compound & system & method & remark & E_a,fwd (from the adjacent pre-TS minimum) [eV] & E_a,rev from the local minimum directly following the TS [eV] \\
\hline
the reaction CCCHCO* → CCHCC* + O* on Ir(100) & - & non-spin-polarized r²SCAN+rVV10//rev-vdW-DF2 in VASP & the same calculation in rev-vdW-DF2 missed its lab check; these minima needn't be the lowest & 0.798 & 0.717 \\
the reaction Al(Me-amd)I* → AlI* + Me-amd* on NiAl(100) & Me-amd: N,N'-dimethylacetamidinate & non-spin-polarized r²SCAN+rVV10//rev-vdW-DF2 in VASP & the same calculation in rev-vdW-DF2 missed its lab check; these minima needn't be the lowest & 0.043 & 1.154 \\